HSE06 predicts that SnAl2Cu7Pd2 [Imm2] (remark: doubtful: it includes the strain energy of another functional's geometry) has an energy of mixing ΔE_mix (reference states: Pd2Cu7Sn3 and Pd2Cu7Al3, both in space group Imm2) of 6.150 meV per atom.